Simulation summary

compound	system	functional	remark	energy barrier to polarisation reversal, ΔE_b [meV per formula unit]	E_reversed − E_initial (dopants fixed in place) [meV per formula unit]	spontaneous polarization P_s (half the switched charge along c) [μC/cm2]	P_s along the film normal [μC/cm2]
polar orthorhombic (Pca21) HfO2 with Ba on 3.12% of the cation sites and compensating vacancies on 1.56% of the O sites	(111) film at -2% biaxial strain, one quasi-random Hf31BaO63 cell, uniform polarization reversal with the polar and spacer layers swapping roles	r²SCAN+rVV10	not checked against measurements	72.7	45.6	52.6	31.3